formula, space group, method, remark, alloy formation enthalpy from the P3 parent compounds Cs4WSeO6 and Rb4WSeO6 [meV per atom]
CsO6Rb3SeW, P3, LAK, doubtful: it includes the strain energy of another functional's geometry, 11.02